Relaxed structures from a DFT study of S on C's site next to a vacancy of C in SiC (P63mc)

They can include metastable forms and reference structures, such as a clean host or a free molecule. Learned potentials proposed many of the starting structures, and made any amorphous part.

A periodic cell (C198SSi200, charge +2), relaxed in HSE06:
399
Lattice="15.3638 0 0 -7.6819 13.3055 0 0 0 20.1123" pbc="T T T"
Si 6.112 5.311 0.011
Si 4.582 7.96 0.011
Si 7.674 7.979 0.001
C 1.555 2.651 1.817
C 0 5.344 1.817
C 0.008 0.007 1.878
C 3.08 0.011 1.879
C 6.142 0.02 1.885
C 9.221 0.002 1.884
C 12.294 0.001 1.884
C -1.53 2.665 1.879
C 4.573 2.747 1.89
C 7.681 2.672 1.888
C 10.757 2.663 1.884
Si 1.671 4.513 1.866
C -3.063 5.326 1.878
C 6.16 5.348 1.902
C 9.224 5.329 1.886
C 1.593 7.909 1.89
C -4.598 7.988 1.883
C -1.523 7.985 1.878
C 4.639 7.984 1.902
C 7.702 7.995 1.89
C -3.065 10.649 1.882
C 0.015 10.632 1.885
C 3.082 10.639 1.888
C 6.154 10.646 1.886
C -6.136 10.652 1.883
Si 0.008 1.786 2.487
Si 3.078 1.785 2.49
Si 6.143 1.806 2.516
Si 9.22 1.776 2.513
Si 12.292 1.775 2.508
Si -1.522 4.437 2.487
Si 7.698 4.44 2.523
Si 10.761 4.436 2.509
Si -3.064 7.101 2.507
Si 0.011 7.096 2.49
Si 6.184 7.119 2.527
Si 9.234 7.103 2.516
Si 1.563 9.739 2.516
Si -4.601 9.763 2.511
Si -1.53 9.761 2.508
Si 4.621 9.77 2.523
Si 7.695 9.767 2.516
Si -6.138 12.424 2.507
Si -3.067 12.423 2.508
Si 0.007 12.423 2.513
Si 3.075 12.42 2.513
Si 6.149 12.423 2.509
Si 4.643 4.533 2.601
Si 3.174 7.077 2.601
S 1.591 4.467 4.262
C -0.001 1.763 4.394
C 3.1 1.758 4.398
C 6.151 1.784 4.407
C 9.224 1.777 4.406
C 12.299 1.779 4.402
C -1.546 4.44 4.394
C 7.706 4.439 4.413
C 10.758 4.436 4.402
C -3.066 7.103 4.403
C -0.001 7.128 4.398
C 6.166 7.108 4.422
C 9.23 7.102 4.409
C -4.6 9.763 4.405
C -1.531 9.771 4.401
C 1.547 9.758 4.407
C 4.625 9.777 4.413
C 7.692 9.765 4.409
C -6.137 12.422 4.403
C -3.059 12.417 4.401
C 0.008 12.423 4.404
C 3.078 12.422 4.406
C 6.148 12.421 4.402
C 4.671 4.445 4.468
C 3.112 7.145 4.468
Si 6.156 0.002 5.028
Si 9.225 0.004 5.03
Si 12.294 0.003 5.029
Si 7.695 2.664 5.035
Si 10.759 2.663 5.029
Si 13.825 2.66 5.032
Si 9.235 5.331 5.035
Si 12.268 5.333 5.027
Si -4.603 7.992 5.031
Si -1.551 8.017 5.029
Si 7.705 7.997 5.04
Si -6.135 10.645 5.031
Si -3.067 10.648 5.028
Si 0.006 10.652 5.028
Si 3.082 10.654 5.035
Si 6.161 10.655 5.035
Si -4.587 13.276 5.029
Si 7.679 13.28 5.027
Si 1.551 2.436 5.1
Si 4.633 2.653 5.055
Si 6.214 5.343 5.063
Si -0.188 5.448 5.1
Si 1.541 8.008 5.055
Si 4.661 8.033 5.063
Si 3.304 5.456 5.159
C 0.006 0.003 6.912
C 3.081 0.001 6.914
C 6.152 0.004 6.912
C 9.224 0.003 6.914
C 12.296 0.003 6.912
C -1.532 2.664 6.909
C 1.546 2.66 6.927
C 4.618 2.661 6.927
C 7.689 2.665 6.917
C 10.76 2.664 6.912
C -3.068 5.327 6.912
C 0.003 5.331 6.927
C 6.165 5.333 6.938
C 9.228 5.327 6.918
C -4.601 7.988 6.915
C -1.531 7.99 6.913
C 1.541 7.991 6.927
C 4.628 7.995 6.938
C 7.694 7.991 6.923
C -6.138 10.649 6.915
C -3.066 10.649 6.912
C 0.007 10.648 6.912
C 3.079 10.649 6.917
C 6.154 10.651 6.918
C 3.094 5.335 6.966
Si 7.689 0.889 7.548
Si 10.759 0.89 7.546
Si 13.829 0.885 7.546
Si 9.226 3.552 7.549
Si 12.29 3.551 7.546
Si -3.071 8.878 7.549
Si -4.602 11.529 7.549
Si -1.53 11.535 7.545
Si 1.542 11.537 7.548
Si 4.616 11.536 7.549
Si 1.543 0.864 7.566
Si 4.619 0.882 7.554
Si -0.008 3.544 7.55
Si 3.094 3.542 7.566
Si 6.161 3.551 7.559
Si -1.553 6.227 7.566
Si 1.541 6.231 7.566
Si 4.648 6.232 7.592
Si 7.703 6.22 7.563
Si 10.758 6.216 7.55
Si 0 8.882 7.554
Si 3.083 8.883 7.559
Si 6.165 8.883 7.563
Si 9.229 8.877 7.552
Si 7.689 11.531 7.55
C 1.539 0.886 9.442
C 4.612 0.887 9.438
C 7.685 0.889 9.436
C 10.757 0.889 9.434
C 13.83 0.888 9.432
C 3.075 3.549 9.441
C 0.003 3.55 9.43
C 6.15 3.551 9.442
C 9.221 3.551 9.436
C 12.293 3.55 9.432
C -1.536 6.213 9.441
C 1.538 6.212 9.441
C 7.689 6.214 9.446
C 10.758 6.212 9.437
C -3.07 8.873 9.436
C 0.001 8.873 9.438
C 3.077 8.873 9.442
C 6.153 8.875 9.446
C 9.223 8.873 9.439
C -4.606 11.533 9.436
C -1.533 11.533 9.433
C 1.54 11.533 9.436
C 4.613 11.533 9.436
C 7.686 11.533 9.437
C 4.618 6.215 9.46
Si 6.15 0 10.06
Si 9.221 0.002 10.06
Si 12.292 0.001 10.059
Si 1.537 2.66 10.062
Si 4.616 2.659 10.064
Si 7.687 2.662 10.062
Si 10.756 2.661 10.059
Si 13.826 2.66 10.056
Si 0 5.324 10.062
Si 3.076 5.324 10.068
Si 6.157 5.323 10.073
Si 9.223 5.323 10.065
Si 12.288 5.322 10.062
Si -4.607 7.986 10.062
Si -1.536 7.99 10.063
Si 1.538 7.99 10.064
Si 4.616 7.993 10.073
Si 7.688 7.987 10.069
Si -6.142 10.646 10.062
Si -3.069 10.647 10.06
Si 0.002 10.649 10.06
Si 3.076 10.649 10.062
Si 6.148 10.648 10.065
Si -4.604 13.302 10.063
Si 7.68 13.303 10.062
C 6.146 -0.001 11.941
C 9.218 0 11.943
C 12.29 -0.001 11.941
C 1.533 2.659 11.939
C 4.609 2.66 11.943
C 7.682 2.662 11.944
C 10.753 2.661 11.941
C 13.825 2.66 11.936
C -0.004 5.321 11.939
C 3.071 5.322 11.944
C 9.216 5.322 11.948
C 12.287 5.322 11.942
C -1.539 7.984 11.942
C 1.535 7.984 11.943
C 10.753 7.983 11.944
C -3.074 10.644 11.942
C -0.001 10.646 11.941
C 3.074 10.645 11.944
C 6.144 10.643 11.948
C 9.217 10.643 11.945
C -4.61 13.303 11.942
C 7.679 13.303 11.942
C 6.147 5.322 11.951
C 4.61 7.985 11.951
C 7.681 7.983 11.951
Si -0.006 1.77 12.565
Si 3.072 1.771 12.567
Si 6.148 1.771 12.569
Si 9.217 1.773 12.573
Si 12.287 1.772 12.569
Si -1.543 4.432 12.565
Si 1.533 4.433 12.567
Si 4.61 4.434 12.572
Si 7.68 4.434 12.579
Si 10.75 4.433 12.573
Si -3.076 7.096 12.572
Si -0.003 7.097 12.567
Si 3.072 7.098 12.572
Si 6.145 7.096 12.581
Si 9.217 7.096 12.577
Si -4.61 9.757 12.573
Si -1.538 9.759 12.571
Si 1.535 9.761 12.569
Si 4.607 9.757 12.579
Si 7.681 9.757 12.577
Si -6.147 12.416 12.572
Si -3.072 12.417 12.571
Si 0 12.418 12.572
Si 3.071 12.418 12.573
Si 6.142 12.416 12.573
C -0.011 1.766 14.452
C 3.068 1.77 14.454
C 6.146 1.769 14.456
C 9.213 1.772 14.464
C 12.283 1.769 14.459
C -1.549 4.43 14.452
C 1.527 4.43 14.453
C 4.604 4.432 14.46
C 7.672 4.434 14.472
C 10.744 4.432 14.462
C -3.078 7.095 14.461
C -0.006 7.095 14.454
C 3.067 7.094 14.46
C 6.139 7.093 14.472
C 9.213 7.094 14.467
C 4.603 9.75 14.472
C -4.613 9.756 14.463
C -1.54 9.758 14.46
C 1.532 9.76 14.456
C 7.677 9.754 14.467
C -6.15 12.415 14.461
C -3.075 12.416 14.46
C -0.004 12.417 14.463
C 3.068 12.415 14.464
C 6.137 12.411 14.462
Si 1.525 2.651 15.061
Si 4.61 2.653 15.067
Si 7.677 2.658 15.084
Si 10.747 2.658 15.082
Si 13.817 2.655 15.073
Si -0.015 5.317 15.061
Si 3.064 5.318 15.068
Si 6.133 5.321 15.092
Si 9.209 5.321 15.087
Si 12.279 5.319 15.075
Si -1.542 7.984 15.076
Si 1.53 7.988 15.067
Si 4.601 7.974 15.092
Si 7.676 7.98 15.089
Si 10.749 7.982 15.083
Si -3.076 10.643 15.082
Si -0.004 10.644 15.082
Si 3.067 10.642 15.084
Si 6.139 10.638 15.087
Si 9.214 10.641 15.083
Si -4.611 13.301 15.076
Si -1.539 13.303 15.082
Si 1.532 13.303 15.084
Si 4.603 13.301 15.082
Si 7.673 13.298 15.075
C 1.518 2.643 16.941
C 4.612 2.65 16.946
C -0.026 5.316 16.941
C 1.528 7.992 16.946
C 7.674 2.658 16.972
C 10.745 2.657 16.969
C 13.814 2.654 16.959
C 3.049 5.309 16.952
C 6.121 5.32 16.989
C 9.202 5.32 16.974
C 12.272 5.317 16.959
C -1.544 7.986 16.962
C 4.595 7.964 16.989
C 7.672 7.978 16.977
C 10.747 7.981 16.97
C -3.077 10.643 16.969
C -0.005 10.643 16.971
C 3.066 10.639 16.972
C 6.135 10.632 16.974
C 9.212 10.639 16.97
C -4.611 13.298 16.962
C -1.541 13.302 16.971
C 1.53 13.302 16.971
C 4.601 13.299 16.969
C 7.668 13.292 16.96
Si 3.063 3.518 17.534
Si 1.505 6.217 17.534
Si 1.525 0.865 17.568
Si 4.605 0.884 17.591
Si 7.677 0.884 17.597
Si 10.748 0.883 17.595
Si 13.819 0.88 17.589
Si -0.013 3.541 17.564
Si 6.136 3.542 17.595
Si 9.209 3.545 17.597
Si 12.28 3.545 17.589
Si -1.561 6.211 17.568
Si 4.569 6.186 17.618
Si 7.664 6.205 17.604
Si 10.739 6.207 17.593
Si -3.08 8.87 17.592
Si -0.006 8.869 17.591
Si 3.063 8.866 17.595
Si 6.133 8.857 17.604
Si 9.21 8.866 17.597
Si -4.614 11.526 17.593
Si -1.541 11.529 17.597
Si 1.531 11.529 17.597
Si 4.602 11.526 17.597
Si 7.672 11.519 17.593
C 3.056 3.475 19.399
C 1.464 6.232 19.398
C 1.521 0.842 19.458
C 4.605 0.889 19.493
C 7.678 0.887 19.492
C 10.75 0.885 19.49
C 13.822 0.882 19.485
C -0.008 3.544 19.462
C 6.134 3.545 19.494
C 9.21 3.547 19.492
C 12.283 3.546 19.485
C -1.583 6.219 19.458
C 7.649 6.204 19.501
C 10.733 6.209 19.488
C 6.124 8.845 19.501
C -3.079 8.872 19.487
C -0.001 8.867 19.493
C 3.064 8.863 19.494
C 9.21 8.866 19.491
C -4.611 11.526 19.487
C -1.537 11.531 19.493
C 1.535 11.529 19.492
C 4.604 11.525 19.492
C 7.67 11.513 19.488
C 4.514 6.155 19.568
Si 1.525 2.602 20.025
Si 2.888 5.216 20.014
Si -0.057 5.343 20.024
Si 6.144 0.002 20.107
Si 9.216 -0.001 20.108
Si 4.597 2.669 20.093
Si 7.676 2.66 20.109
Si 10.748 2.659 20.106
Si 13.819 2.657 20.094
Si 9.2 5.321 20.109
Si 12.267 5.321 20.098
Si -1.545 7.987 20.098
Si 1.536 7.969 20.092
Si 10.749 7.983 20.106
Si -3.074 10.644 20.106
Si 0 10.643 20.107
Si 3.069 10.64 20.109
Si 6.135 10.629 20.109
Si 9.215 10.64 20.106
Si -4.611 13.296 20.098
Si 4.603 13.301 20.106
Si 7.669 13.286 20.098

A periodic cell (C198SSi200, charge +1, net moment 1 μB), relaxed in HSE06:
399
Lattice="15.3638 0 0 -7.6819 13.3055 0 0 0 20.1123" pbc="T T T"
Si 6.103 5.304 0.007
Si 9.203 5.318 -0.002
Si 4.572 7.956 0.007
Si 7.662 7.972 0.004
Si 6.134 10.633 -0.002
C 1.63 2.733 1.832
C 0.108 5.368 1.831
C 0.023 0.029 1.882
C 9.228 0.006 1.885
C 12.305 0.014 1.884
C 4.631 2.631 1.88
C -1.498 2.684 1.882
C 7.692 2.66 1.886
C 10.774 2.667 1.884
Si 2.011 4.71 1.942
C -3.037 5.329 1.882
C 6.092 5.31 1.9
C 9.214 5.321 1.887
C 4.571 7.944 1.9
C -1.541 7.993 1.88
C 1.521 8.018 1.88
C 7.663 7.973 1.893
C 10.748 7.981 1.885
C -3.075 10.643 1.882
C 6.142 10.641 1.887
C 9.213 10.64 1.885
C -0.002 10.655 1.884
C 3.076 10.654 1.886
C -4.604 13.297 1.88
C -1.528 13.299 1.884
Si 0.065 1.837 2.484
Si 3.089 1.77 2.486
Si 6.166 1.763 2.511
Si 9.234 1.779 2.511
Si 12.319 1.79 2.508
Si 7.67 4.429 2.517
Si 10.773 4.439 2.508
Si -1.45 4.461 2.484
Si -3.071 7.103 2.506
Si 0.004 7.113 2.486
Si 6.124 7.084 2.523
Si 9.211 7.095 2.514
Si -4.611 9.756 2.51
Si -1.537 9.765 2.507
Si 1.536 9.781 2.511
Si 4.597 9.751 2.517
Si 7.677 9.752 2.514
Si -6.139 12.417 2.506
Si -3.067 12.415 2.507
Si 0.009 12.424 2.512
Si 3.085 12.43 2.511
Si 6.158 12.432 2.508
Si 4.572 4.378 2.572
Si 3.004 7.093 2.573
S 1.56 4.449 4.326
C 3.102 1.749 4.403
C 0.008 1.765 4.398
C 6.156 1.773 4.407
C 9.23 1.778 4.405
C 12.308 1.784 4.403
C -1.541 4.447 4.398
C 7.697 4.434 4.409
C 10.757 4.438 4.402
C -3.072 7.105 4.404
C -0.007 7.134 4.403
C 6.146 7.097 4.419
C 9.22 7.098 4.407
C -4.606 9.759 4.405
C -1.535 9.773 4.403
C 1.54 9.767 4.407
C 4.616 9.772 4.409
C 7.684 9.758 4.408
C -6.138 12.415 4.404
C -3.059 12.413 4.403
C 0.009 12.424 4.406
C 3.082 12.427 4.405
C 6.149 12.42 4.402
C 4.656 4.425 4.46
C 3.087 7.142 4.46
Si 9.227 0.005 5.027
Si 12.298 0.007 5.026
Si -1.528 2.666 5.029
Si 7.694 2.66 5.031
Si 10.764 2.664 5.026
Si 9.227 5.326 5.028
Si 12.271 5.333 5.023
Si -4.611 7.988 5.028
Si -1.554 8.018 5.029
Si 7.688 7.987 5.033
Si -6.142 10.64 5.028
Si -3.071 10.646 5.028
Si 0.003 10.655 5.029
Si 3.078 10.656 5.031
Si 6.153 10.651 5.028
Si -4.589 13.273 5.029
Si -1.526 13.303 5.029
Si 7.681 13.283 5.023
Si 1.556 2.438 5.115
Si 4.632 2.644 5.056
Si 6.194 5.328 5.051
Si 3.281 5.443 5.148
Si -0.183 5.451 5.115
Si 1.532 8.012 5.056
Si 4.638 8.022 5.051
C 0.006 0.001 6.912
C 6.151 0.001 6.915
C 9.224 0.004 6.913
C 12.297 0.005 6.911
C 1.548 2.649 6.946
C -1.529 2.666 6.91
C 4.619 2.655 6.93
C 7.689 2.663 6.916
C 10.762 2.664 6.911
C -3.069 5.327 6.912
C -0.005 5.338 6.946
C 6.159 5.328 6.933
C 9.224 5.324 6.914
C -4.607 7.986 6.914
C -1.537 7.991 6.917
C 1.536 7.995 6.93
C 4.621 7.993 6.933
C 7.687 7.986 6.919
C -6.142 10.645 6.914
C -3.07 10.646 6.913
C 0.003 10.649 6.915
C 3.077 10.65 6.916
C 6.15 10.649 6.914
C -4.603 13.301 6.917
C 3.096 5.336 6.969
Si 7.688 0.888 7.546
Si 10.76 0.89 7.544
Si 13.831 0.887 7.544
Si 9.225 3.55 7.545
Si 12.292 3.552 7.544
Si 10.755 6.213 7.547
Si -3.076 8.877 7.548
Si 9.222 8.873 7.548
Si -4.606 11.526 7.548
Si -1.534 11.533 7.546
Si 1.54 11.537 7.546
Si 4.614 11.537 7.545
Si 7.686 11.53 7.547
Si 1.543 0.861 7.573
Si 4.617 0.878 7.555
Si -0.005 3.545 7.554
Si 3.094 3.541 7.567
Si 6.159 3.549 7.556
Si -1.556 6.228 7.572
Si 1.541 6.232 7.567
Si 4.643 6.229 7.588
Si 7.696 6.215 7.556
Si -0.004 8.882 7.555
Si 3.08 8.882 7.556
Si 6.158 8.88 7.556
C 1.539 0.882 9.448
C 4.611 0.885 9.44
C 7.684 0.888 9.435
C 10.758 0.889 9.433
C 13.831 0.889 9.433
C 3.077 3.549 9.444
C 6.15 3.55 9.441
C 0.004 3.55 9.435
C 9.222 3.55 9.435
C 12.294 3.551 9.433
C -1.54 6.215 9.448
C 1.538 6.213 9.444
C 7.688 6.212 9.443
C 10.756 6.211 9.436
C -3.074 8.872 9.437
C -0.001 8.874 9.44
C 3.076 8.874 9.441
C 6.151 8.874 9.443
C 9.22 8.872 9.437
C -4.608 11.53 9.437
C -1.536 11.532 9.434
C 1.538 11.533 9.435
C 4.613 11.534 9.435
C 7.684 11.532 9.436
C 4.619 6.215 9.459
Si 9.221 0.002 10.058
Si 12.293 0.002 10.058
Si -1.537 2.661 10.057
Si 1.538 2.659 10.063
Si 4.616 2.658 10.063
Si 7.688 2.661 10.06
Si 10.757 2.662 10.058
Si -0.001 5.325 10.063
Si 3.077 5.325 10.067
Si 6.156 5.323 10.07
Si 9.222 5.323 10.063
Si 12.287 5.323 10.063
Si -4.609 7.985 10.061
Si -1.539 7.991 10.065
Si 1.537 7.991 10.063
Si 4.615 7.992 10.07
Si 7.686 7.986 10.065
Si -6.145 10.644 10.061
Si -3.072 10.645 10.06
Si 0.001 10.649 10.059
Si 3.076 10.65 10.06
Si 6.148 10.648 10.063
Si -4.604 13.3 10.065
Si -1.532 13.304 10.059
Si 7.68 13.302 10.063
C 9.219 0.001 11.941
C 12.291 0 11.941
C 1.535 2.659 11.94
C 4.611 2.659 11.942
C 7.684 2.662 11.942
C 10.755 2.662 11.941
C 13.826 2.66 11.937
C -0.003 5.322 11.94
C 3.073 5.322 11.943
C 6.148 5.322 11.948
C 9.218 5.322 11.946
C 12.287 5.322 11.943
C -1.539 7.986 11.944
C 1.535 7.986 11.942
C 4.61 7.986 11.948
C 7.681 7.983 11.948
C 10.752 7.983 11.944
C -3.074 10.644 11.943
C -0.001 10.647 11.94
C 3.074 10.647 11.942
C 6.145 10.644 11.946
C 9.217 10.643 11.944
C -4.609 13.302 11.944
C -1.535 13.304 11.94
C 7.68 13.302 11.943
Si -0.004 1.771 12.567
Si 3.073 1.771 12.568
Si 6.15 1.771 12.568
Si 9.219 1.774 12.572
Si 12.289 1.773 12.57
Si -1.542 4.434 12.567
Si 1.534 4.434 12.566
Si 4.611 4.434 12.57
Si 7.682 4.434 12.577
Si 10.752 4.434 12.574
Si -3.076 7.097 12.573
Si -0.003 7.099 12.568
Si 3.072 7.099 12.57
Si 6.145 7.096 12.578
Si 9.217 7.096 12.577
Si -4.611 9.757 12.574
Si -1.537 9.76 12.572
Si 1.536 9.763 12.568
Si 4.608 9.759 12.577
Si 7.68 9.757 12.577
Si -6.147 12.416 12.573
Si -3.071 12.417 12.572
Si 0.001 12.419 12.571
Si 3.073 12.42 12.572
Si 6.143 12.417 12.574
C 1.53 4.431 14.45
C -0.008 1.768 14.452
C 3.071 1.77 14.453
C 6.15 1.769 14.453
C 9.217 1.773 14.462
C 12.287 1.772 14.46
C -1.546 4.431 14.452
C 4.607 4.432 14.455
C 7.677 4.434 14.468
C 10.748 4.434 14.464
C -3.078 7.095 14.462
C -0.005 7.097 14.453
C 3.068 7.096 14.455
C 6.14 7.094 14.468
C 9.213 7.095 14.467
C -4.613 9.756 14.464
C -1.539 9.758 14.461
C 1.534 9.764 14.453
C 4.605 9.754 14.468
C 7.678 9.754 14.467
C -6.149 12.415 14.462
C -3.073 12.416 14.461
C 0 12.419 14.46
C 3.071 12.418 14.462
C 6.141 12.413 14.464
Si 9.217 -0.001 15.083
Si 1.528 2.654 15.064
Si 4.614 2.653 15.064
Si 7.68 2.658 15.083
Si 10.752 2.66 15.084
Si 13.822 2.658 15.077
Si -0.011 5.319 15.064
Si 3.067 5.319 15.066
Si 6.137 5.319 15.087
Si 9.212 5.321 15.089
Si 12.284 5.32 15.08
Si -1.541 7.984 15.078
Si 1.532 7.992 15.064
Si 4.602 7.978 15.087
Si 7.676 7.98 15.09
Si 10.75 7.982 15.086
Si -3.076 10.643 15.083
Si -0.002 10.646 15.08
Si 3.069 10.645 15.083
Si 6.141 10.64 15.089
Si 9.214 10.641 15.086
Si -4.611 13.302 15.078
Si -1.536 13.303 15.08
Si 4.606 13.304 15.084
Si 7.676 13.301 15.08
C 1.524 2.647 16.939
C 4.619 2.647 16.938
C -0.018 5.319 16.939
C 3.056 5.313 16.943
C 1.529 7.999 16.938
C 9.217 -0.001 16.969
C 7.68 2.658 16.969
C 10.752 2.66 16.97
C 13.823 2.659 16.962
C 6.129 5.317 16.977
C 9.206 5.32 16.975
C 12.28 5.32 16.964
C -1.543 7.985 16.962
C 4.597 7.972 16.977
C 7.671 7.977 16.977
C 10.746 7.98 16.972
C -3.077 10.642 16.968
C -0.004 10.646 16.966
C 3.068 10.645 16.969
C 6.138 10.635 16.975
C 9.211 10.639 16.972
C -4.611 13.299 16.962
C -1.537 13.302 16.966
C 4.606 13.304 16.97
C 7.674 13.297 16.964
Si 3.073 3.52 17.533
Si 1.512 6.224 17.533
Si 1.531 0.877 17.581
Si 4.607 0.881 17.587
Si 7.68 0.884 17.596
Si 10.753 0.886 17.597
Si 13.826 0.886 17.594
Si -0.001 3.548 17.575
Si 6.14 3.541 17.591
Si 9.215 3.545 17.598
Si 12.289 3.547 17.594
Si -1.548 6.21 17.581
Si 4.581 6.193 17.602
Si 7.665 6.202 17.606
Si 10.745 6.206 17.598
Si -3.08 8.868 17.595
Si -0.006 8.872 17.587
Si 3.063 8.87 17.591
Si 6.131 8.86 17.606
Si 9.208 8.865 17.601
Si -4.615 11.526 17.595
Si -1.54 11.529 17.594
Si 1.533 11.531 17.596
Si 4.604 11.53 17.598
Si 7.674 11.525 17.598
C 3.08 3.482 19.384
C 1.483 6.249 19.384
C 1.531 0.866 19.47
C 4.61 0.875 19.483
C 7.681 0.884 19.49
C 10.756 0.888 19.49
C 13.83 0.891 19.488
C 6.141 3.538 19.487
C 9.217 3.545 19.492
C 12.296 3.549 19.488
C 0.011 3.555 19.468
C -1.557 6.215 19.47
C 4.543 6.171 19.522
C 7.65 6.196 19.502
C 10.74 6.205 19.493
C 6.118 8.85 19.502
C -3.084 8.869 19.487
C -0.01 8.877 19.483
C 3.061 8.872 19.487
C 9.202 8.861 19.495
C -4.616 11.523 19.487
C -1.541 11.529 19.487
C 1.533 11.533 19.49
C 4.605 11.532 19.492
C 7.671 11.522 19.493
Si 2.936 5.244 19.991
Si 9.22 0.001 20.109
Si 12.294 0.004 20.107
Si 1.553 2.643 20.061
Si 4.606 2.65 20.088
Si -1.521 2.67 20.099
Si 7.681 2.657 20.108
Si 10.76 2.662 20.107
Si -0.007 5.346 20.061
Si 12.287 5.325 20.103
Si -1.546 7.986 20.1
Si 1.525 7.986 20.088
Si 10.744 7.98 20.109
Si -3.078 10.641 20.106
Si -0.005 10.648 20.106
Si 3.069 10.646 20.108
Si 9.21 10.637 20.109
Si -4.612 13.297 20.1
Si -1.536 13.3 20.106
Si 7.682 13.301 20.103
